* TiN(111) bearing a full monolayer of O on the next N sites, one third of them capped with H, vs. amorphous SiO2 at 4.1 OH/nm², initial uptake of HfCl4 after the inhibitor butylphosphonic acid (100 Pa; a layer with a one-molecule gap in each cell wherever it stays), p_precursor = 10 Pa: transition-state theory on optB88-vdW//r²SCAN+rVV10 (no better than guessing on published processes) (remark: r2SCAN+rVV10 missed its lab check on sticking probabilities; first steps on ideal surfaces, not a film's selectivity; one patch of a glass that a learned potential made; the slab has a lower form; this approach missed its lab check on selectivity; uptake on SiO2 may be too high; uptake on oxidised TiN is rough) log10 of the uptake rate on oxidised TiN over that on SiO2 at 150 °C 0.0, log10 of the uptake rate on oxidised TiN over that on SiO2 at 250 °C 0.0, log10 of the uptake rate on oxidised TiN over that on SiO2 at 350 °C 0.0